Simulation summary

According to r2SCAN, Y2MnPt3Ga4 [P-4m2, no. 115] has a states at Fermi level with spin-orbit coupling of 0.54 per eV per atom.
According to r2SCAN, Y5GeSi2 [I4/mcm, no. 140] has an electrons per atom (filled shells, Si 3p) of 3.1 and a band centre from the Fermi level (filled shells, Si 3p) of -2.49 eV.
At the r2SCAN level, CuAlW2O8 [P2/c, no. 13] shows a shear modulus of 79.6 GPa, a Young's modulus of 209 GPa, a Poisson ratio of 0.32, a density of 7.82 g/cm³, a hydrostatic bulk modulus of 188 GPa and a universal anisotropy index of 0.12.
According to r2SCAN+rVV10, Cs3La3ZrSe8 [R-3m, no. 166] has a mean Bader charge (Cs) of 0.79 e, a mean Bader charge (La) of 1.85 e, a mean Bader charge (Zr) of 2.09 e and a mean Bader charge (Se) of -1.25 e.
According to r2SCAN, La6CoRhPt2 [R3, no. 146] has a states at Fermi level with spin-orbit coupling of 0.81 per eV per atom and a cohesive energy with spin-orbit coupling of 4.95 eV/atom.
According to r2SCAN+U+rVV10, TlCaTiCl6 [C2/c, no. 15] has a magnetisation of 0.044 T.
At the r2SCAN level, SrAuSi3 [I4mm] shows a states at the Fermi level of 0.24 per eV per atom.
At the r2SCAN+rVV10 level, Ba2Sb2Te [I4/mmm, no. 139] shows an electrons per atom (filled shells, Ba 5p) of 6.0, a band centre from the Fermi level (filled shells, Ba 5p) of -13.85 eV, an electrons per atom (filled shells, Sb 5s) of 1.8, a band centre from the Fermi level (filled shells, Sb 5s) of -8.87 eV, an electrons per atom (filled shells, Sb 5p) of 3.8 and an electrons per atom (filled shells, Te 5s) of 1.9.